| crystal | symmetry | functional | result |
|---|---|---|---|
| C14H15NO2S | P-1 | r2SCAN+rVV10 | computed band gap 4.30 eV |
| Zn<sub>2</sub>InAs<sub>2</sub> | P-3m1 | r²SCAN | intraband plasma frequency 4.41 eV; root-mean-square Fermi velocity 8.18 ×10⁵ m/s; electrical resistivity times electron MFP 22.2 ×10⁻¹⁶ Ω m²; ω<sub>p</sub>,min 4.16 eV; maximum plasma frequency 4.54 eV; ρ<sub>0λ</sub> along the best axis 21.5 ×10⁻¹⁶ Ω m² |
| Ag<sub>2</sub>MnPuO<sub>6</sub> | R-3 | r2SCAN shifted to the HSE06 gap | computed E<sub>onset</sub> − E<sub>g</sub> 0.04 eV; photon energy at which the direct absorption coefficient reaches 10 μm⁻¹ 1.46 eV; absorption coefficient at 589 nm from direct transitions 34 per μm; limiting efficiency of a 0.5-micrometre-thick solar cell based on the direct absorption spectrum 31.6 % |
| Ba<sub>3</sub>LaSe<sub>4</sub> | Cmmm | r2SCAN+rVV10 | intraband plasma frequency 2.92 eV; root-mean-square Fermi velocity 6.15 ×10⁵ m/s; electrical resistivity times electron MFP 35.6 ×10⁻¹⁶ Ω m²; ω<sub>p</sub>,min 2.77 eV; maximum plasma frequency 3.00 eV; ρ<sub>0λ</sub> along the best axis 33.3 ×10⁻¹⁶ Ω m² |
| Tl<sub>3</sub>La<sub>2</sub>DySe<sub>6</sub> | C2/m | r2SCAN+rVV10 | splitting of the top two valence bands 0.99 eV |
| Y<sub>4</sub>HfZn<sub>5</sub> | P4/mmm | r²SCAN | hafnium electric field gradient (V<sub>zz</sub>) 9.84 ×10²¹ V/m²; EFG asymmetry parameter η at the Hf site 0.00; Hf NQCC (absolute value) 802 MHz; highest-frequency Hf NQR line 172 MHz |
| Sr<sub>2</sub>MgZn<sub>4</sub>Si<sub>3</sub> | P-4m2 | r²SCAN | lightness in the CIE L*a*b* color space 77; CIELAB red-green coordinate a* 0.00; CIELAB b* -1; C* value in CIELAB color space 1 |
| C<sub>11</sub>H<sub>15</sub>N<sub>3</sub>O<sub>4</sub>S | P-1 | r2SCAN+rVV10 | m<sub>e</sub>* at 3° from a 3.2 m₀; m<sub>e</sub>* at 12° from b 34 m₀ |
| C<sub>14</sub>H<sub>10</sub>Cl<sub>2</sub>N<sub>2</sub>O | P-1 | r2SCAN+rVV10 | oxygen electric field gradient (V<sub>zz</sub>) -14.3 ×10²¹ V/m²; EFG asymmetry parameter η at the O site 0.36; O NQCC (absolute value) 8.86 MHz; highest-frequency O NQR line 2.59 MHz |
| Ba<sub>2</sub>TiS<sub>4</sub> | Pnma | r2SCAN+rVV10 | first-order pressure coefficient of the electronic gap -15.4 meV/GPa; computed slope of E<sub>g</sub> versus the natural logarithm of volume 0.57 eV; computed change in the smallest direct energy gap per unit volumetric strain 0.57 eV; bulk modulus 36.9 GPa |
| InPu<sub>2</sub>F<sub>8</sub> | Cm | r2SCAN+U | E<sub>form</sub> -3.63 eV atom⁻¹ |
| BiCdO<sub>2</sub>Cl | P2<sub>1</sub>/m | r2SCAN+rVV10 | stiffness coefficient c<sub>44</sub> 43.3 GPa; stiffness coefficient c<sub>55</sub> 21.0 GPa; stiffness coefficient c<sub>66</sub> 13.8 GPa; stiffness coefficient c<sub>15</sub> -9.4 GPa; stiffness coefficient c<sub>25</sub> -18.7 GPa; stiffness coefficient c<sub>35</sub> -9.5 GPa |
| AgCrSnS<sub>3</sub> | Cmcm | r²SCAN | VB1–VB2 splitting in the spin channel of the VBM 0.62 eV |
| BaSr<sub>3</sub>In<sub>3</sub> | R-3m | r²SCAN | N_5d(E<sub>F</sub>) of Ba in states/(eV·Ba atom) 0.66; N_4d(E<sub>F</sub>) of Sr in states/(eV·Sr atom) 0.42; N_5s(E<sub>F</sub>) of In in states/(eV·In atom) 0.037; N_5p(E<sub>F</sub>) of In in states/(eV·In atom) 1.05 |
| MgNi2Ge | Cmcm | r²SCAN | lightness in the CIE L*a*b* color space 78; CIELAB red-green coordinate a* -2; CIELAB b* 11; C* value in CIELAB color space 11 |
| Cs<sub>2</sub>RbSr<sub>2</sub>Cl<sub>7</sub> | I4/mmm | r2SCAN+rVV10 shifted to the HSE06 gap | photon energy at which the direct absorption coefficient reaches 1 μm⁻¹ 6.34 eV; computed E<sub>onset</sub> − E<sub>g</sub> 0.15 eV; photon energy at which the direct absorption coefficient reaches 10 μm⁻¹ 7.38 eV; absorption coefficient at 589 nm from direct transitions 0.00 per μm; limiting efficiency of a 0.5-micrometre-thick solar cell based on the direct absorption spectrum 0.0 % |